| formula | space group | system | theory | remark | result |
|---|---|---|---|---|---|
| AuAg₂Sn | P4/mmm | point defect In_Sn, 1 in every 8 substituted | DFT (PBEsol) | - | average DOS within approximately ±0.4 eV of the Fermi level 0.305 states/eV per atom |
| Fe₆Co₄PtNi | P4mm | point defect Al_Co (site 3 of 4), doped with 25% aluminum | DFT (PBEsol) | - | average DOS within approximately ±0.4 eV of the Fermi level 0.870 states/eV per atom; DOS spin polarization near EF -52.61 %; net spin magnetic moment per cell 21 μB; largest local spin magnetic moment μ_spin 2.835 μB |
| MoAl₅ | P6₃22 | point defect Na_Al (site 1 of 3), 1 in every 40 substituted | DFT-LDA | - | average DOS within approximately ±0.4 eV of the Fermi level 0.240 states/eV per atom |
| CaLa₃Se₄ | Cmmm | point defect P_Se (next to 2 Ca and 4 La), 1 in every 16 substituted | DFT-LDA | - | average DOS within approximately ±0.4 eV of the Fermi level 0.435 states/eV per atom |
| Zr₄NiGa | I422 | point defect Mn_Ni, 1 in every 4 substituted | hybrid DFT (HSE06) | - | average DOS within approximately ±0.4 eV of the Fermi level 0.788 states/eV per atom; DOS spin polarization near EF 0.41 %; net spin magnetic moment per cell 1.603 μB; largest local spin magnetic moment μ_spin 3.684 μB |
| γ-titanium aluminide | P4/mmm | point defect Si_Ti, 1 in every 16 substituted | hybrid DFT (HSE06) | - | average DOS within approximately ±0.4 eV of the Fermi level 0.529 states/eV per atom |
| VMoPt₄Si₆ | Pm | neutral point defect Vac_Si (site 5 of 6), 24-atom host supercell | DFT (r2SCAN) | - | average DOS within approximately ±0.4 eV of the Fermi level 0.379 states/eV per atom |
| L12 TiPt₃ | - | point defect In_Pt, doped with 16.7% indium | OFR2 | doubtful: the average over energy may be far from the value at the Fermi level itself, and can even change the other way | average DOS within approximately ±0.4 eV of the Fermi level 0.989 states/eV per atom |
| TiAl₂ | Cmmm | - | r2SCAN+SOC | - | average DOS within approximately ±0.4 eV of the Fermi level 0.447 states/eV per atom |
| Au4Cu3Zn | C2/m | Ni substituting for Cu (next to 8 Au and 4 Zn), 1 in 12 | DFT (PBEsol) | - | average DOS within approximately ±0.4 eV of the Fermi level 0.346 states/eV per atom |
| Ba₂Pt₄Ga₃Sb | C222 | neutral point defect Sb_Pt (site 1 of 3), 30-atom host supercell | r2SCAN+rVV10 | - | average DOS within approximately ±0.4 eV of the Fermi level 0.386 states/eV per atom |
| VMoNi₁₂Ga₂ | I4/mmm | - | DFT (PBEsol) | - | average DOS within approximately ±0.4 eV of the Fermi level 0.762 states/eV per atom |
| 1T'-TaTe2 | C2/m | Sn substituting for Te (site 1 of 3), 2.78% Sn | HSE06+D3(BJ) | - | average DOS within approximately ±0.4 eV of the Fermi level 0.286 states/eV per atom |
| gold(I,III) chloride | Cmce | - | optB88-vdW | - | average DOS within approximately ±0.4 eV of the Fermi level 0.533 states/eV per atom |
| TiCoSi | P6̄2m | - | optB88-vdW | - | average DOS within approximately ±0.4 eV of the Fermi level 0.709 states/eV per atom |
| NbW6Mo | P4/mmm | - | hybrid DFT (HSE06) | - | average DOS within approximately ±0.4 eV of the Fermi level 0.316 states/eV per atom |
| Co₂Pt₂Ni₃ | Cm | - | DFT (PBEsol) | - | average DOS within approximately ±0.4 eV of the Fermi level 1.294 states/eV per atom; DOS spin polarization near EF -61.09 %; largest local spin magnetic moment μ_spin 1.777 μB |
| Zr₂TiMoC₄ | P1̄ | point defect P_C (next to 2 Mo, 1 Ti and 3 Zr), 1 in every 16 substituted | DFT (PBEsol) | - | average DOS within approximately ±0.4 eV of the Fermi level 0.326 states/eV per atom |
| ordered Sr₀.₅Ca₀.₅Pd₂Sn | P6̄m2 | point defect Na_Ca, 1 in every 4 substituted | BEEF-vdW | - | average DOS within approximately ±0.4 eV of the Fermi level 0.497 states/eV per atom |
| MoCo2Al | Fm-3m | - | LDA (VWN) | - | average DOS within approximately ±0.4 eV of the Fermi level 1.187 states/eV per atom; DOS spin polarization near EF -14.52 %; largest local spin magnetic moment μ_spin 0.840 μB |
| TiVO₄ | Pmc2₁ | - | DFT (PBEsol) | - | average DOS within approximately ±0.4 eV of the Fermi level 0.246 states/eV per atom; DOS spin polarization near EF 66.31 %; G_VRH 23.77 GPa; Young's modulus (Voigt–Reuss–Hill average) 59.78 GPa; largest local spin magnetic moment μ_spin 0.768 μB; Poisson's ratio (Voigt–Reuss–Hill average) 0.258 |
| Ca₄Pd₂CuAgP₄ | Imm2 | - | DFT (r2SCAN) | - | average DOS within approximately ±0.4 eV of the Fermi level 0.261 states/eV per atom; ΔE_mix vs. P6̄m2 Ca₂PdCuP₂ and P6̄m2 Ca₂PdAgP₂ -5.617 meV per atom |
| MoPt₃Ni₃ | P6₃/m | point defect Zn_Ni, 1 in every 12 substituted | DFT (r2SCAN) | - | average DOS within approximately ±0.4 eV of the Fermi level 0.895 states/eV per atom |
| Zr₂Al₃ | Fdd2 | - | DFT (PBEsol) | - | average DOS within approximately ±0.4 eV of the Fermi level 0.589 states/eV per atom |
| V₆AuSi | Pm3̄ | neutral point defect Si_Au, 32-atom host supercell | r2SCAN+D3(BJ) | - | average DOS within approximately ±0.4 eV of the Fermi level 1.063 states/eV per atom; DOS spin polarization near EF -0.08 %; net spin magnetic moment per cell 8.174 μB; largest local spin magnetic moment μ_spin 0.417 μB |
| L10 VIr | - | point defect Sn_Ir, 1 in every 16 substituted | BEEF-vdW | - | average DOS within approximately ±0.4 eV of the Fermi level 0.960 states/eV per atom |
| Ca₂PdAu | P4/mmm | point defect Na_Ca, 1 in every 16 substituted | DFT (PBEsol) | - | average DOS within approximately ±0.4 eV of the Fermi level 0.420 states/eV per atom |
| Mg3Pt2Sn2 | P63/mmc | Cu substituting for Mg (11-fold site), 1 in 18 | DFT (PBEsol) | - | average DOS within approximately ±0.4 eV of the Fermi level 0.312 states/eV per atom |
| Ta₂RuCo₅ | Cmmm | - | hybrid DFT (HSE06) | - | average DOS within approximately ±0.4 eV of the Fermi level 0.329 states/eV per atom |
| Nb₄MnFe₃ | Im3̄m | - | DFT (PBEsol) | - | average DOS within approximately ±0.4 eV of the Fermi level 0.897 states/eV per atom; DOS spin polarization near EF 45.47 %; largest local spin magnetic moment μ_spin 1.145 μB; ΔE_mix vs. Pm3̄m NbMn and Pm3̄m NbFe 6.702 meV per atom |
| SrRh₆As₄ | P6̄m2 | point defect Sb_As (9-fold site), 1 in every 12 substituted | mBEEF | - | average DOS within approximately ±0.4 eV of the Fermi level 0.465 states/eV per atom |
| Cu₃Al | C2/m | - | DFT (r2SCAN) | doubtful: the k-mesh, or the interpolation on it, may be too coarse | average DOS within approximately ±0.4 eV of the Fermi level 0.259 states/eV per atom |